| Formula | Symmetry | System | Theory | Remark | Result |
|---|---|---|---|---|---|
| monoclinic Ca₄CeN₄ | C2/m | - | r2SCAN | - | electron effective mass at 16° from the normal to the bc plane 0.41 mₑ; electron effective mass along [010] 0.60 mₑ; electron effective mass at 16° from the c axis 0.70 mₑ |
| triclinic TlCu₂SnCl₈ | P1̄ | - | r2SCAN+U+rVV10 | - | net spin moment 0.0 μB/atom |
| trigonal K₃Cu₂PdBr₉ | P3̄m1 | - | r2SCAN+U+rVV10 | - | interband ε_2 at 0.5 eV 23; interband ε_2 at 0.75 eV 23; interband ε_2 at 1 eV 13; interband ε_2 at 1.25 eV 8.7; interband ε_2 at 1.5 eV 6.1; interband ε_2 at 2 eV 2.9 |
| MgTi3N4 | Cmmm | - | r2SCAN | - | EFG tensor eigenvalue V_zz for Mg -0.04 ×10²¹ V/m²; asymmetry parameter of the electric field gradient at Mg 0.85; magnitude of C_Q(Mg) 0.211 MHz; maximum magnesium nuclear quadrupole resonance (NQR) frequency 0.057 MHz |
| monoclinic Ag₅NpO₅ | C2/m | - | r2SCAN | - | atomic volume 14 Å³/atom |
| hexagonal BaRh₃Cu₂ | P6/mmm | - | r2SCAN | - | net spin moment 0.0 μB/atom |
| orthorhombic HfRh₈Sb₂ | Immm | 121Sb Mössbauer spectrum | r2SCAN | - | isomer shift (IS) at the Sb site relative to InSb 2.57 mm/s; antimony nuclear quadrupole coupling e²Qq -1.89 mm/s; EFG tensor eigenvalue V_zz for Sb 4.30 ×10²¹ V/m²; asymmetry parameter of the electric field gradient at Sb 0.09 |
| YRuPd2B | P4/mmm | - | r2SCAN | - | mean Bader charge on yttrium atoms 1.77 e; mean Bader charge on ruthenium atoms -0.53 e; mean Bader charge on palladium atoms -0.58 e; mean Bader charge on boron atoms -0.09 e |
| Ba4InSn3 | Pmm2 | - | r2SCAN | - | Sn 5s electron count per atom (filled states) 1.6; tin 5s band centre (filled states only, Fermi level at zero) -6.90 eV; Sn 5p electron count per atom (filled states) 3.6; tin 5p band centre (filled states only, Fermi level at zero) -1.57 eV |
| TiIrGe | Ima2 | - | r2SCAN | - | ρλ figure of merit along the worst transport axis 49.7 ×10⁻¹⁶ Ω m²; degree of transport spin polarisation -15 % |
| orthorhombic ScNb₂C₃ | Pnma | - | r2SCAN | - | ρλ figure of merit along the worst transport axis 23.2 ×10⁻¹⁶ Ω m² |
| orthorhombic Bi (bismuth) | Cmmm | - | r2SCAN+rVV10 | - | mean Bader charge on bismuth atoms 0.00 e |
| triclinic NaAuI₆ | P1̄ | - | r2SCAN+rVV10 | - | average QTAIM atomic volume of Na 10.8 Å3; average QTAIM atomic volume of Au 23.4 Å3; average QTAIM atomic volume of I 45.2 Å3 |
| monoclinic Ti₃Ta₄Nb₄ | C2/m | - | r2SCAN | - | average QTAIM atomic volume of Ti 12.0 Å3; average QTAIM atomic volume of Ta 20.7 Å3; average QTAIM atomic volume of Nb 19.2 Å3 |
| orthorhombic V₃Mo₂B₆ | Cmmm | - | r2SCAN | - | color coordinate L* 77; a* (CIELAB colour) 1; CIELAB yellow-blue coordinate b* 3; CIELAB chroma C* 3 |
| hexagonal GaHf₃N₂ | P6₃/mmc | - | r2SCAN | metallic, and in good metals electrons carry most of the heat | B/G ratio 1.52; speed of sound (longitudinal) 5.46 km s⁻¹; transverse speed of sound 3.23 km s⁻¹; v_m 3.58 km s⁻¹; characteristic Debye temperature Θ 442 K; minimum lattice thermal conductivity κ_min 1.1 W/m-K |
| monoclinic Ag₅Cr₂Cl₁₂ | C2/m | - | r2SCAN+U | - | Ag 4d electron count per atom (filled states) 9.8; silver 4d band centre (filled states only, Fermi level at zero) -2.65 eV; Cr 3d electron count per atom (filled states) 4.4; chromium 3d band centre (filled states only, Fermi level at zero) -3.55 eV; Cl 3p electron count per atom (filled states) 5.5; chlorine 3p band centre (filled states only, Fermi level at zero) -3.35 eV |
| rhombohedral Y₂Ni₃Rh | R3̄m | - | r2SCAN | - | nearest-neighbour spacing d(Ni–Ni) 2.51 Å; minimum nickel–rhodium bond distance d_min 2.60 Å; minimum yttrium–rhodium bond distance d_min 2.96 Å |
| orthorhombic CaLaPd₁₀ | Pmmm | - | r2SCAN | - | volume-normalised absorption cross-section of a small spherical particle in water over 400–700 nm 17 μm²/μm³; volume-normalised absorption cross-section of a small spherical particle in water over 700–1350 nm 4.6 μm²/μm³ |
| monoclinic LiCrF₄ | P2₁/c | - | HSE06 | - | maximum magnitude of the atomic-sphere moment μ(Cr) 2.39 μ_B |
| orthorhombic Eu₃GdV₄O₁₆ | C222 | - | r2SCAN shifted to the HSE06 gap | - | refractive index along the a axis at 589 nm 2.11; RI at 589 nm (along b) 1.94; refractive index for 589 nm light polarised parallel to the c-axis 1.92 |
| tetragonal V₄Fe₅Al | P4/mmm | - | r2SCAN | - | shear modulus 104 GPa; E 237 GPa; negative ratio of transverse to axial strain 0.15; crystal density 6.89 g/cm^3; bulk modulus (K) 110 GPa; universal anisotropy index A^U 0.08 |
| Ra2GdNpO6 | Fm-3m | - | r2SCAN+U | - | EFG tensor eigenvalue V_zz for O 0.72 ×10²¹ V/m²; asymmetry parameter of the electric field gradient at O 0.80; magnitude of C_Q(O) 0.444 MHz; maximum oxygen nuclear quadrupole resonance (NQR) frequency 0.121 MHz |
| monoclinic Ti₁₀Nb₄Ga | C2/m | - | r2SCAN | - | net spin moment 0.0 μB/atom |